Computed values

r²SCAN run on NiK2O2(110) slab (space group I4/mmm), slab thickness = 5.5 Å finished: surface energy = 0.2 J/m²
PET-OMAD-S (machine-learned potential) run on Rh6HfGe3P (space group P-6m2), neutral hafnium antisite on the germanium site, 33-atom supercell, elemental reference states finished: formation energy = 0.8 eV
r²SCAN run on In8Mg (space group I4/mmm), tin substituting for magnesium, 1 out of 4 (remark: doubtful) finished: substitution energy = 0.3 eV
r²SCAN run on Ir2MnHf (space group Fm-3m) finished: computed band gap = 0.0 eV
HSE06+D3(BJ) run on Ga4Al4Te3Se5 (space group P3m1), P substituting for Te (site 1 of 3), 1 in 9 finished: computed widest gap near the Fermi level = 0.809 eV, computed gap between filled and empty levels = 0.000 eV
HSE run on HgZn4SeTe4 (space group R3m) finished: formation energy = -0.6 eV per atom
HSE run on WYN3(100) slab (space group Ama2), slab thickness = 5.6 Å finished: computed smallest direct gap = 2.663 eV
N12 run on Ga2CoIr2FeHf2 (space group P-4m2), neutral gallium antisite on the iron site, calculated in a cell of 32 atoms (remark: doubtful) finished: density of states within about 0.4 eV of the Fermi level = 0.426 states/eV per atom, spin polarisation near the Fermi level = -2.34 %, net spin moment of the cell = 3.366 μB, largest spin moment on one atom = 0.993 μB
PET-OMat-S (machine-learned potential) run on V4Co5 (space group I4/mmm) finished: formation energy = -0.1 eV per atom
r²SCAN run on Cu5Au(10-10) slab (space group P-62m), slab thickness = 15.6 Å finished: mean distance to the nearest neighbour = 2.521 Å, distance between the film's outermost nuclei = 14.15 Å, shortest distance between two atoms = 2.416 Å
HISS run on gamma-trititanium pentoxide finished: density of states within about 0.4 eV of the Fermi level = 0.055 states/eV per atom
r²SCAN run on Al3Rh (space group P63/mmc), silicon substituting for aluminum (3-fold site), 1 out of 24 finished: substitution energy = 1.0 eV
GGA-PBEsol run on Pd4Sr2P3(100) slab (space group I-4m2), slab thickness = 8.4 Å finished: density of states within about 0.2 eV of the Fermi level = 0.455 states/eV per atom
HSEsol run on TaOsSb (space group F-43m), (110) surface, 13.1 Å film finished: computed band gap = 0.3 eV
LDA run on zinc metatitanate (ZnTiO3) (space group P-1), (010)-oriented surface, slab thickness = 9.7 Å finished: electron affinity = 4.2 eV
rVV10 run on ZnSnSSe (space group P3m1) (remark: without LO-TO splitting) finished: highest zone-center phonon frequency = 312 cm⁻¹
OFR2 run on SnTi6ZrSi3 (space group R3m) finished: density of states within about 0.4 eV of the Fermi level = 0.881 states/eV per atom, energy of mixing from ZrTi6Sn4 and ZrTi6Si4 in the R-3m structure = -6.629 meV/atom
GGA-PBEsol run on Al4Fe3 (space group I4/mmm) finished: density of states within about 0.2 eV of the Fermi level = 0.391 states/eV per atom, spin polarisation near the Fermi level = 29.67 %, largest spin moment on one atom = 1.815 μB
LDA run on NiS6F2 (space group C2/m), nanosheet, 1-layer (remark: not the ground state) finished: largest spin moment on one atom = 1.463 μB
HSE run on B2 barium telluride finished: lattice constant a = 4.224 Å, density = 5.839 g/cm³, mean distance to the nearest neighbour = 3.658 Å, mean distance from Te to its 8 nearest neighbours = 3.658 Å [measured: BaTe (phase not stated): density 5.13 g/cm³ (cubic)]
HSE run on Ti3SiN2 (space group P63/mmc), germanium substituting for silicon, 1 out of 8 finished: substitution energy = 0.2 eV
AM05 run on Zn6MnMg(010) slab (space group Amm2), slab thickness = 4.1 Å finished: density of states within about 0.2 eV of the Fermi level = 0.491 states/eV per atom, largest spin moment on one atom = 3.306 μB
SevenNet-l3i5 (machine-learned potential) run on Zn4Mg3Se7 (space group R3m), arsenic substituting for selenium (site 7 of 7), 1 out of 21 finished: substitution energy = 2.0 eV
r2SCAN+rVV10 run on MnFe2ZnN (space group P4/mmm) finished: volume = 11 Å³ per atom